Calculated properties

r2SCAN meta-GGA gives NbB2 on Si(001) an interface energy per unit area of 1.61 J m-2.
r2SCAN meta-GGA predicts that Y on BAs(110) has an interface energy per unit area of -2.73 J m-2.
r2SCAN meta-GGA predicts that a titanium nitride/gallium phosphide (100) stack has an interface energy per unit area of 1.89 J m-2.
r2SCAN meta-GGA predicts that a CoGa/indium arsenide (110) stack has an interface energy per unit area of 0.874 J m-2.